Calculated properties

AuAl in P21/m, jump of one host Au atom into a neighboring Au vacancy, 2.93 Å jump with fractional vector -0.38, -0.5, -0.01, from the 2e Au site whose nearest neighbor is Al at 2.59 Å to an equivalent one, cell with β = 92° by DFT-PBEsol (remark: not checked against measurements) -> energy barrier 0.82 eV
cubic Mo in Im$\bar{3}$m, exchange of a solute Mn atom with a neighboring Mo vacancy, d = 2.73 Å, Δ(x, y, z) = (0.5, 0.5, 0.5) in fractional coordinates by DFT (r2SCAN) (remark: not checked against measurements) -> energy barrier 0.99 eV